{"formula": "the reaction MoO2Br2* + SiCl3* → MoO2Br* + SiBrCl3* on Si-terminated tetragonal MoSi2(112)", "xc": "harmonic transition-state theory on optB88-vdW//rev-vdW-DF2", "remark": "the same calculation in rev-vdW-DF2 missed its lab check on barriers; the surface itself rearranges; further bonds break past the saddle", "log10 of the reverse rate constant in s⁻¹ at 300 °C, per site at unit coverages": 10.1}
{"formula": "dissociation step *Mo(C2H5)I3 → *MoI3 + *C2H5 on the (110) facet of Mo", "xc": "harmonic transition-state theory on r2SCAN+rVV10//rev-vdW-DF2", "remark": "the same calculation in rev-vdW-DF2 missed its lab check on barriers; a bond is so stretched that an adsorbate may be little more than its pieces; the barrier may be too low, as DFT didn't follow the whole path", "log10 of the reverse rate constant in s⁻¹ at 300 °C, per site at unit coverages": 5.5}
{"formula": "*CH3CCH → *CH3CC + *H on RuAl(100) (Al-terminated)", "xc": "harmonic transition-state theory on r2SCAN+rVV10//rev-vdW-DF2", "remark": "the same calculation in rev-vdW-DF2 missed its lab check on barriers", "log10 of the reverse rate constant in s⁻¹ at 300 °C, per site at unit coverages": 10.2, "reactive sticking coefficient at 300 °C (log10)": 0.0}
{"formula": "the reaction Ru(dmbd)(CO)3* → Ru(dmbd)(CO)2* + CO* on Ru(10-15)", "case": "dmbd: 2,3-dimethylbutadiene", "xc": "harmonic transition-state theory on rev-vdW-DF2", "remark": "this method missed its lab check on barriers; a bond is so stretched that an adsorbate may be little more than its pieces; it probably has a faster way to split", "log10 of the reverse rate constant in s⁻¹ at 300 °C, per site at unit coverages": -7.6}
{"formula": "H-elimination step cyclo[CH(CH3)CH2CH2CH2CH2]* → cyclo[C(CH3)CH2CH2CH2CH2]* + H* on an Rh(111) slab", "xc": "harmonic transition-state theory on RPBE//rev-vdW-DF2", "log10 of the reverse rate constant in s⁻¹ at 300 °C, per site at unit coverages": 8.3, "reactive sticking coefficient at 300 °C (log10)": -16.9}
{"formula": "*SiF2I → *SiF2 + *I on TaSi2(10-12) (Si-terminated)", "xc": "harmonic transition-state theory on rev-vdW-DF2", "remark": "this method missed its lab check on barriers; the surface itself rearranges", "log10 of the reverse rate constant in s⁻¹ at 300 °C, per site at unit coverages": 9.0}
{"formula": "the reaction CHCCCHC* → CHCC* + CHC* on Si-terminated C49-TiSi2(021) (axes a < c < b)", "xc": "harmonic transition-state theory on rev-vdW-DF2", "remark": "this method missed its lab check on barriers", "log10 of the reverse rate constant in s⁻¹ at 300 °C, per site at unit coverages": 4.9}
{"formula": "the reaction CH2OH* → CH2* + OH* on Sc/Si-terminated ScSi(010) (axes c < a < b)", "xc": "harmonic transition-state theory on rev-vdW-DF2", "remark": "this method missed its lab check on barriers; the program warned about an electronic state", "log10 of the reverse rate constant in s⁻¹ at 300 °C, per site at unit coverages": -3.2}